Calculations on carbon-site bromine in 4H-SiC (4H polytype, hexagonal (h) C site, charge +3, no free-carrier scattering, 1e20 defects/cm³, averaged over directions) with PBEsol (partly with r²SCAN force constants) + T-matrix and Boltzmann transport (remark: the same calculation in r2SCAN missed its lab check on dopants that give free carriers; the defect's scattering is probably a little low; from a small supercell, whose images affect the defect strongly) yield a κ<sub>L</sub> reduction at 300 K of 64 % and an added lattice thermal resistivity Δ(1/κ<sub>L</sub>) at 300 K of 4.1 m K/kW.
Calculations on Zr on Ga's site in α-Ga2O3 (R-3c) (charge +1, no free-carrier scattering, 1e20 defects/cm³, averaged over directions) with HSE06 (partly with r²SCAN force constants) + T-matrix and Boltzmann transport (remark: the same calculation in r2SCAN missed its lab check on dopants that give free carriers; the defect's scattering is probably a little low) yield a κ<sub>L</sub> reduction at 300 K of 6.3 % and an added lattice thermal resistivity Δ(1/κ<sub>L</sub>) at 300 K of 4.6 m K/kW.